DFT results

Compound; Symmetry; Case; Functional; Remark; Result
Be4 Mg2 Se3 Te3; P3m1; keeping the Cd2Be4Se3Te3 lattice; PBEsol; -; reciprocal of the direction-averaged inverse hole effective mass 0.443 mₑ
C4 Hf1 Si1 Zr2; P3m1; under an applied pressure of 10 GPa; HSE06; -; theoretical electronic band gap 1.33 eV
MnCuCo4Sn2 intermetallic; P4/mmm; +1.5% (001) biaxial strain; HISS; doubtful: it relaxed to a cell whose proportions differ from the given one's by over 8%; magnetization M 1.41 μ_B/atom
Ag1 B1 C4 N4; P-43m; +1.6% biaxial strain in (001), no Poisson relaxation; LDA; -; theoretical E_g (direct) 4.423 eV